Crystal, System, Functional, Remark, Result
amorphous ternary oxide containing gallium and zinc in a mole ratio of 5 to 1, "O atom (of a hydroxyl; neighbours Ga at 1.88 Å (which has 4 O), Ga at 1.91 Å (5 O); H at 0.997 Å; 1.0 Å from the defect) at interstitial H (charge +1; as a hydroxyl; nearest metals Ga at 2.5 Å, Ga at 2.6 Å, Ga at 2.6 Å, Ga at 2.7 Å and Ga at 3.3 Å), broadening = 1 eV, energy calibrated to expt. ZnO peak", LAK with a full core hole on r2SCAN geometries, such values missed their lab check; a learned potential made the glass; includes a lasting rearrangement of the glass, onset of the O K-edge absorption (where the cross-section reaches 0.25 Mb) 533.61 eV; centroid of the O K-edge absorption (over 528 to 548 eV) 539.98 eV; peak energy of the O K-edge absorption (1st of 2 peaks) 535.1 eV; peak energy of the O K-edge absorption (2nd of 2 peaks) 540.2 eV
amorphous In-Ga-Zn oxide (In:Ga:Zn = 3:2:1), "O atom (neighbours Ga at 1.83 Å (which has 4 O), Zn at 1.94 Å (4 O), In at 2.35 Å (6 O), In at 2.50 Å (6 O); 2.53 Å from the defect) at an O vacancy (charge +2; the missing O was bonded to 2 In and 1 Ga; nearest metals Ga at 2.3 Å, In at 2.5 Å, In at 2.6 Å, Zn at 2.9 Å and In at 3.1 Å), 1 eV broadening, energy scale calibrated to ZnO's measured peak", r2SCAN with a full core hole, such values missed their lab check; a learned potential made the glass, onset of the O K-edge absorption (where the cross-section reaches 0.25 Mb) 532.01 eV; centroid of the O K-edge absorption (over 528 to 548 eV) 538.39 eV; peak energy of the O K-edge absorption (1st of 2 peaks) 534.0 eV; peak energy of the O K-edge absorption (2nd of 2 peaks) 546.4 eV
amorphous indium gallium zinc oxide with an atomic ratio of In:Ga:Zn = 2:1:3, "mean spectrum of 8 random O atoms, quenched structure 2, no defects, broadening of 1 eV, energy axis shifted so the ZnO peak matches experiment", LAK with a full core hole on r2SCAN geometries, such values missed their lab check; a learned potential made the glass, onset of the O K-edge absorption (where the cross-section reaches 0.25 Mb) 531.92 eV; centroid of the O K-edge absorption (over 528 to 548 eV) 538.38 eV; peak energy of the O K-edge absorption (the only peak) 534.7 eV
amorphous ternary oxide containing indium and zinc in a mole ratio of 2 to 1, hydroxyl's O at interstitial H (charge +1), LAK with a full core hole on r2SCAN geometries, such values missed their lab check; a learned potential made the glass; some sites aren't minima in HSE06; some sites include a lasting rearrangement of the glass, "onset of the O K-edge absorption (where the cross-section reaches 0.25 Mb, with 1 eV broadening, calibrated to ZnO's measured peak, mean over the 10 sites where it's bonded to 3 In) 533.44 eV; onset of the O K-edge absorption (where the cross-section reaches 0.25 Mb, with 1 eV broadening, calibrated to ZnO's measured peak, mean over the 3 sites where it's bonded to 1 In and 1 Zn) 532.89 eV; onset of the O K-edge absorption (where the cross-section reaches 0.25 Mb, with 1 eV broadening, calibrated to ZnO's measured peak, mean over the 4 sites where it's bonded to 1 In and 2 Zn) 533.43 eV; centroid of the O K-edge absorption (over 528 to 548 eV, with 1 eV broadening, calibrated to ZnO's measured peak, mean over 32 sites) 539.26 eV; centroid of the O K-edge absorption (over 528 to 548 eV, with 1 eV broadening, calibrated to ZnO's measured peak, lowest of 32 sites) 538.78 eV; centroid of the O K-edge absorption (over 528 to 548 eV, with 1 eV broadening, calibrated to ZnO's measured peak, highest of 32 sites) 539.69 eV"
amorphous In-Ga-Zn oxide (In:Ga:Zn = 1:4:1), "O atom (neighbours Ga at 1.85 Å (which has 4 O), Ga at 2.01 Å (5 O), In at 2.04 Å (6 O)), defect-free, quenched sample 7, 1 eV broadening, energy scale calibrated to ZnO's measured peak", r2SCAN with half a core hole, such values missed their lab check; a learned potential made the glass, onset of the O K-edge absorption (where the cross-section reaches 0.25 Mb) 532.26 eV; centroid of the O K-edge absorption (over 528 to 548 eV) 539.11 eV; peak energy of the O K-edge absorption (1st of 2 peaks) 534.2 eV; peak energy of the O K-edge absorption (2nd of 2 peaks) 538.4 eV
amorphous ternary oxide containing indium and gallium in a mole ratio of 1 to 5, "mean spectrum of 8 random O atoms, quenched structure 1, no defects, broadening of 1 eV, energy axis shifted so the ZnO peak matches experiment", LAK with a full core hole on r2SCAN geometries, such values missed their lab check; a learned potential made the glass, onset of the O K-edge absorption (where the cross-section reaches 0.25 Mb) 532.58 eV; centroid of the O K-edge absorption (over 528 to 548 eV) 538.91 eV; peak energy of the O K-edge absorption (1st of 2 peaks) 534.7 eV; peak energy of the O K-edge absorption (2nd of 2 peaks) 538.8 eV
amorphous ternary oxide containing gallium and zinc in a mole ratio of 1 to 1, "O atom (neighbours Ga at 1.85 Å (which has 4 O), Zn at 1.95 Å (4 O), Zn at 1.98 Å (4 O)), defect-free cell from quench 2, reconstructed into a lower-energy geometry, 1 eV spectral smearing, energy scale anchored to the experimental peak of ZnO", r2SCAN with half a core hole, such values missed their lab check; a learned potential made the glass, onset of the O K-edge absorption (where the cross-section reaches 0.25 Mb) 531.92 eV; centroid of the O K-edge absorption (over 528 to 548 eV) 538.91 eV; peak energy of the O K-edge absorption (1st of 3 peaks) 535.3 eV; peak energy of the O K-edge absorption (2nd of 3 peaks) 538.2 eV; peak energy of the O K-edge absorption (3rd of 3 peaks) 543.6 eV
amorphous Ga2O3, "O atom (neighbours Ga at 1.76 Å (which has 4 O), Ga at 1.83 Å (5 O)), quenched structure 5, no defects, broadening of 1 eV, energy axis shifted so the ZnO peak matches experiment", LAK with a full core hole on r2SCAN geometries, such values missed their lab check; a learned potential made the glass, onset of the O K-edge absorption (where the cross-section reaches 0.25 Mb) 531.01 eV; centroid of the O K-edge absorption (over 528 to 548 eV) 538.27 eV; peak energy of the O K-edge absorption (1st of 5 peaks) 534.7 eV; peak energy of the O K-edge absorption (2nd of 5 peaks) 538.3 eV; peak energy of the O K-edge absorption (3rd of 5 peaks) 540.1 eV; peak energy of the O K-edge absorption (4th of 5 peaks) 542.4 eV